Calculated properties

Crystal  Symmetry  System  Theory  Remark  Specific surface energy [J/m²]
chalcopyrite BeSiAs₂  -  (116) facet  r2SCAN+rVV10  -  1.29
Ge₂V₃S₆  R3̄, #148  (101̄4) facet  r2SCAN meta-GGA  perhaps lowered by a distortion  0.83
MnPdGa  P6₃/mmc, #194  (112̄4) facet  r2SCAN meta-GGA  -  1.37
Ba3Fe2O8  C2/m  (110) surface  r2SCAN meta-GGA  may be polar  0.57
CrB-type NiB  -  (110) facet, spin-unpolarized  r2SCAN meta-GGA  -  2.05
Mn4PdPt3  I4/mmm  (112) surface  r2SCAN+rVV10  -  2.37
Hf₃NbH₈  Pm3̄m, #221  (221) facet  r2SCAN meta-GGA  -  1.44
CsNdHgPo₃  Cmcm, #63  (011) facet  r2SCAN+rVV10  -  0.36
K₃TlAt₄  P6₃/mmc, #194  (101̄0) facet  r2SCAN+rVV10  -  0.12
K8Ag2MoS8  C2  (110) surface  r2SCAN meta-GGA  perhaps lowered by a distortion  0.27
LiTlBr₄  I4̄, #82  (121) facet  r2SCAN+rVV10  perhaps lowered by a distortion  0.23
B2S  I41/amd  (213) surface  r2SCAN meta-GGA  -  1.68